DFT results

amorphous InZnO_x (In/Zn = 1/5), O atom (bonded to 1 In and 3 Zn; 3.35 Å from the defect) at an O vacancy holding one H (charge -1; as H on metal; the missing O was bonded to 2 In and 1 Zn; nearest metals In at 1.7 Å, Zn at 1.8 Å, In at 2.6 Å, Zn at 2.8 Å and In at 3.0 Å); DFT-r2SCAN (remark: such values missed their lab check; a learned potential made the glass; it may ionize in a larger cell; metals trap two of the electrons, and in HSE06 such forms are almost never as stable as charge +1); ¹⁷O QCC (C_Q) -2.59 MHz; η_Q 0.18